orthorhombic GeSiO4 (space group Cmmm, orthorhombic) (uniaxial [001] strain of +2.4%) was studied in PET-OMAD-S+D3(BJ) (machine-learned potential), where its volume per atom equals 8.6 Å³ per atom.